Calculated properties

gaseous GeH2Br2, name: dibromogermane by binary-encounter-Bethe (BEB) theory on G0W0 levels//ωB97X-D3(BJ) (remark: not checked against measurements) → electron energy at the peak of the ionization cross section 60 eV
gaseous Hdmap, name: 1-dimethylamino-2-propanol by binary-encounter-Bethe (BEB) theory on G0W0 levels//ωB97X-D3(BJ) (remark: not checked against measurements) → electron energy at the peak of the ionization cross section 78 eV
gaseous SiF3(O2CH), name: trifluoro(formato)silane by binary-encounter-Bethe (BEB) theory on G0W0 levels//ωB97X-D3(BJ) (remark: not checked against measurements) → electron energy at the peak of the ionization cross section 108 eV
gaseous SiMe(NMe2)3, name: tris(dimethylamino)(methyl)silane by binary-encounter-Bethe (BEB) theory on G0W0 levels//ωB97X-D3(BJ) (remark: not checked against measurements) → electron energy at the peak of the ionization cross section 72 eV
gaseous ZnMeBr, name: bromo(methyl)zinc by binary-encounter-Bethe (BEB) theory on G0W0 levels//ωB97X-D3(BJ) (remark: not checked against measurements) → electron energy at the peak of the ionization cross section 71 eV
gaseous GaCl2(SMe), name: dichloro(methanethiolato)gallium by binary-encounter-Bethe (BEB) theory on G0W0 levels//ωB97X-D3(BJ) (remark: not checked against measurements) → electron energy at the peak of the ionization cross section 70 eV
gaseous InFI2, name: fluorodiiodoindium by binary-encounter-Bethe (BEB) theory on G0W0 levels//ωB97X-D3(BJ) (remark: not checked against measurements) → electron energy at the peak of the ionization cross section 66 eV
gaseous InMe2(StBu), name: (tert-butanethiolato)dimethylindium by binary-encounter-Bethe (BEB) theory on G0W0 levels//ωB97X-D3(BJ) (remark: not checked against measurements) → electron energy at the peak of the ionization cross section 70 eV
gaseous BMe2(SMe), name: (methanethiolato)dimethylborane by binary-encounter-Bethe (BEB) theory on G0W0 levels//ωB97X-D3(BJ) (remark: not checked against measurements) → electron energy at the peak of the ionization cross section 68 eV
gaseous SrI, name: strontium monoiodide by binary-encounter-Bethe (BEB) theory on G0W0 levels//ωB97X-D3(BJ) (remark: not checked against measurements) → electron energy at the peak of the ionization cross section 38 eV
gaseous SiH(NMe2)2, name: bis(dimethylamido)hydridosilicon by binary-encounter-Bethe (BEB) theory on G0W0 levels//ωB97X-D3(BJ) (remark: not checked against measurements) → electron energy at the peak of the ionization cross section 70 eV
gaseous SiMe(NMe2)2, name: bis(dimethylamido)(methyl)silicon by binary-encounter-Bethe (BEB) theory on G0W0 levels//ωB97X-D3(BJ) (remark: not checked against measurements) → electron energy at the peak of the ionization cross section 70 eV
gaseous PCl2(NHMe), name: dichloro(methylamino)phosphine by binary-encounter-Bethe (BEB) theory on G0W0 levels//ωB97X-D3(BJ) (remark: not checked against measurements) → electron energy at the peak of the ionization cross section 69 eV
gaseous BMe2(NC4H8), name: dimethyl(pyrrolidino)borane by binary-encounter-Bethe (BEB) theory on Hartree-Fock orbitals with an ωB97M-V threshold (remark: not checked against measurements) → electron energy at the peak of the ionization cross section 76 eV
gaseous GeCl3(NEtMe), name: trichloro(ethylmethylamino)germane by binary-encounter-Bethe (BEB) theory on G0W0 levels//ωB97X-D3(BJ) (remark: not checked against measurements) → electron energy at the peak of the ionization cross section 71 eV
gaseous GeH2Me, name: dihydrido(methyl)germanium by binary-encounter-Bethe (BEB) theory on G0W0 levels//ωB97X-D3(BJ) (remark: not checked against measurements) → electron energy at the peak of the ionization cross section 60 eV